DFT results

We ran r²SCAN + transition-state theory on interstitial hydrogen in amorphous indium hafnium zinc oxide (In:Hf:Zn = 3:1:2) (mean across samples) (remark: a learned potential made the glass; the activation energy is too high, to judge by measurements on In-Ga-Zn oxides) and found that its log10(D [cm²/s]) (q = +1, T = 100 °C) is -18.6, its log10(D [cm²/s]) (q = +1, T = 200 °C) is -15.0, its log10(D [cm²/s]) (q = +1, T = 300 °C) is -12.7 and its log10(D [cm²/s]) (q = +1, T = 400 °C) is -11.1.

When Si3Ge (P-4m2) with a substitutional Zn concentration of 7.5×10²⁰/cm³ (6.25% of Ge lattice sites) (chemically ordered alloy, periodic neutral impurities, r2SCAN lattice of the undoped host, spin-orbit coupling neglected) is calculated with TASK on r²SCAN geometries (remark: not checked against measurements; the band is ill-defined at some k-points), the v_doped/v_undoped (band velocity at the Fermi surface, supercell folding corrected) is 0.93, the Bloch character of the unfolded band at the Fermi energy is 71 %, the Zn-projected weight of the band at EF is 9.6 % and the host band weight on the substitution site before doping (at the Fermi surface) is 2.2 %.

We ran HSE06 on r²SCAN geometries on an O atom (bonded to 4 Zn; 2.96 Å from the defect) at interstitial H (charge -1; as H on metal; nearest metals Zn at 1.6 Å, Zn at 1.8 Å, Zn at 2.2 Å, Zn at 3.3 Å and Zn at 3.3 Å) in amorphous InZnO_x (In/Zn = 1/5) (remark: such values missed their lab check; a learned potential made the glass; usually not the lowest form at this charge; includes a lasting rearrangement of the glass) and found that its oxygen-17 quadrupolar coupling C_Q is -3.84 MHz.

We ran r²SCAN on C diffusion along the coincidence interface of Cu(111) with N-terminated wurtzite AlN(000-1) (matched at 13:9 surface cells, rotated by 13.9°, AlN strained by -2.2% and -2.2%) (remark: this method missed its lab check; an idealized interface; the cell's two interfaces act on each other across the thin layer) and found that its migration activation energy Em of the C interstitial along [-101] is 0.67 eV and its migration activation energy Em of the C interstitial along [1-21] is 0.67 eV.